DFT results

Calculations on RbK2LiH4 (space group Cmcm) with r2SCAN meta-GGA yield a V/N of 20.6 Å³/atom. Calculations on Sr2Sb2Te (space group I4/mmm) with r2SCAN+rVV10 yield a formation energy from the elements of -1.21 eV atom⁻¹.